{"formula": "SnGe2SiO8", "sg": "#156", "xc": "PBEsol", "min. optical phonon freq. at Γ (imag. as negative) [1/cm]": -141.3}